Simulation summary

Formula, Symmetry, Theory, Remark, Energy of mixing from RbI and LiI in the Fm-3m structure [meV/atom]
RbLiI2, P4/mmm, DFT-PBEsol, doubtful: the cell and its end members may not have kept one structure, 157.9